Simulation summary

Formula  Symmetry  System  Theory  Result
orthorhombic Fe-Co-Ni-Pd compound Fe$_6$Co$_6$NiPd  Amm2  -  PET-OMat-S (machine-learned potential)  formation energy 0.02 eV atom⁻¹
tetragonal Cr-Ir-Rh compound CrIr$_2$Rh(1 0 0)  I$\bar{4}$m2  d$_{slab}$ = 7.5 Å  r²SCAN  N(E) within ~0.2 eV of E$_F$ 1.183 states/eV per atom; spin polarization ratio near the Fermi energy 35.85 %; highest spin magnetic moment among all atomic sites 3.526 μ_B
monoclinic magnesium lanthanum hafnium oxide (MgLa$_2$HfO$_6$)  P2$_1$/c  N$_{O}$ (site 3 of 3), 8.33% N substitution  HSEsol  computed largest energy gap near the Fermi level 2.926 eV; computed E$_{gap}$ (HOMO-LUMO) 1.970 eV; total magnetization of the cell 1 μ_B; highest spin magnetic moment among all atomic sites 0.542 μ_B
Hf2ZrTiO8  P-42m  neutral Hf vacancy, 24-atom cell, from the pure elements  MACE-MPA-0 (machine-learned potential)  ΔE$_f$ 15.99 eV